## Ti₂VPt (No. 123)
MACE-MPA-0 (machine-learned potential) results
volume: 15 Å³/atom